r2SCAN meta-GGA predicts that a Zn atom (bonded to 4 O; 3.31 Å from the defect) at an O vacancy holding one H (charge +1; as H on metal; the missing O was bonded to 1 Ga and 2 Zn; nearest metals Ga at 1.9 Å, Zn at 2.1 Å, Zn at 2.2 Å, Zn at 3.0 Å and Ga at 3.0 Å) in reduced-density amorphous InGaZnO4 (ρ = 5.24 g cm⁻³) (remark: such values missed their lab check; a learned potential made the glass; includes a lasting rearrangement of the glass) has a quadrupole coupling C_Q of ⁶⁷Zn of 20.1 MHz and a field-gradient asymmetry η of 0.64. r2SCAN+rVV10 gives tetrakis(dimethylamido)molybdenum adsorbed on a full inhibitor layer of acetic acid (bound by AcOH + NH2* → C2H3O2* + NH3; 4.3 per nm²), less one molecule per cell, on amorphous Si3N4 with 4.3 NH2 and 4.3 NH per nm² (1.16 nm² cell) (remark: not checked against measurements; one patch of a glass that a learned potential made; the slab has a lower form) a molecular adsorption energy (negative if bound) of -0.81 eV. r2SCAN+rVV10 predicts that a loss peak (mostly the Si-H stretch of SiH bonded to three Si) in the infrared difference spectrum (after less before, reacting groups only, field normal to the surface, 20 cm-1 line width) of the step SiH3Cl(g) → SiH3* + Cl* (at two bonded surface atoms (bare Si and bare Si)) on Si(110) with adsorbed H covering the rest of the surface (1.3 nm² cell) (remark: not checked against measurements; this method's intensities are noisy on Si and Ge, and weak ones by twofold or more; the product may have lower forms) has an infrared intensity lost (per cell, as that of one line of the same height) of 13 km/mol. CCSD(T)//ωB97X-D3(BJ) gives the gas-phase dissociative ionization e⁻ + SiMeBr → SiBr⁺ + CH3 + 2 e⁻ (remark: not checked against measurements) a thermochemical threshold energy at 0 K of 10.33 eV. RPBE//rev-vdW-DF2 predicts that *CHNH2 → *CHNH + *H over Pt(111) has an activation barrier from the adsorbed reactant of 1.02 eV. binary-encounter-Bethe (BEB) theory on Hartree-Fock orbitals with an ωB97M-V threshold gives gaseous Pt(CO)2(NH3) (name: amminedicarbonylplatinum) (remark: not checked against measurements; Hartree-Fock's electronic state may differ from DFT's) a total electron-impact ionization cross section at 70 eV of 14.6 Å², a total electron-impact ionization cross section at 100 eV of 14.6 Å², a total electron-impact ionization cross section at 200 eV of 12.2 Å², a total electron-impact ionization cross section at 500 eV of 7.47 Å² and a total electron-impact ionization cross section at 1000 eV of 4.61 Å². CCSD(T)//ωB97X-D3(BJ) gives the gas-phase dissociation MgCl(OEt) → Mg(OEt) + Cl (remark: not checked against measurements) a bond dissociation energy at 0 K of 4.80 eV. ωB97M-V//ωB97X-D3(BJ) predicts that the gas-phase dissociation NbOBr⁻ → NbO⁻ + Br (remark: not checked against measurements) has a dissociation energy at 0 K of 4.40 eV. ωB97M-V//PBE0-D3(BJ) predicts that the gas-phase reaction AlBr2Cl → AlBr2 + Cl (remark: not checked against measurements) has a reaction enthalpy at 298 K of 480.8 kJ/mol. r2SCAN-D4//ωB97X-D3(BJ) gives the reactant-complex minimum on the gas-phase potential energy surface for the oxidative addition IrCl(CO)2 + H2O → IrH(OH)Cl(CO)2 (singlet) (remark: not checked against measurements) an enthalpy at 298 K relative to the separated reactants of -104.5 kJ/mol. ωB97M-V//ωB97X-D3(BJ) gives the gas-phase dissociative electron attachment e⁻ + WCl5(C2H4) → WCl4(C2H4) + Cl⁻ (remark: not checked against measurements; a ground state's spin is unsure) a thermochemical threshold energy at 0 K of -1.01 eV. GGA-PBEsol gives an yttrium substitutional (YNi) in nickel (space group No. 225) (remark: the same calculation in RPBE missed its lab check) an isotropic principal value of the elastic dipole (positive if it expands the crystal) of 18.0 eV. harmonic transition-state theory on optB88-vdW//rev-vdW-DF2 gives the conversion of adsorbed W(CH3)2 and adsorbed hydrogen into adsorbed W(CH3) and adsorbed CH4 on W(110) (remark: the same calculation in rev-vdW-DF2 missed its lab check on barriers) a log10 of the forward rate constant in s⁻¹ (200 °C, per site at unit coverages) of -5.2, a log10 of the forward rate constant in s⁻¹ (300 °C, per site at unit coverages) of -1.5, a log10 of the forward rate constant in s⁻¹ (400 °C, per site at unit coverages) of 1.0 and a log10 of the backward rate constant in s⁻¹ (300 °C, per site at unit coverages) of 3.0. LAK on r2SCAN geometries gives an O atom (bonded to 1 Ga and 2 Zn; 3.01 Å from the defect) at an O vacancy (charge 0; the missing O was bonded to 3 Ga; nearest metals Ga at 1.4 Å, Ga at 1.6 Å, Ga at 2.3 Å, Zn at 3.2 Å and Ga at 3.3 Å) in amorphous ternary oxide containing gallium and zinc in a mole ratio of 2 to 1 (remark: such values missed their lab check; a learned potential made the glass) a quadrupole coupling C_Q of ¹⁷O of -4.33 MHz. scalar-relativistic LDA predicts that the C + Al system (two neutral atoms in free space) (lowest electronic state found, relative to the separate atoms) (remark: not checked against measurements) has an interaction energy (1.3 Å apart) of 3.207 eV, an interaction energy (1.4 Å apart) of 0.263 eV, an interaction energy (1.5 Å apart) of -1.543 eV and an interaction energy (1.6 Å apart) of -2.847 eV. transition-state theory on r2SCAN+rVV10 predicts that the reaction O-[C4H12NSi]* + MoOCl4 → O-MoCl4(O[C4H12NSi])* at a full inhibitor layer of bis(dimethylamino)dimethylsilane (bound by SiMe2(NMe2)2 + H* → SiC4H12N* + C2H7N; 2.1 per nm²) on amorphous SiO2 with 4.1 OH per nm² (1.45 nm² cell, gas at 10 Pa) (remark: not checked against measurements; one patch of a glass that a learned potential made; the adsorbed precursor is ionized, so this holds only at about one per cell; the slab has a lower form; with estimated vibrations) has a log10 of the prefactor of the reaction from the adsorbed state in s⁻¹ (400 °C) of 11.8 and a log10 of the rate constant of the reaction from the adsorbed state in s⁻¹ (400 °C) of -3.1.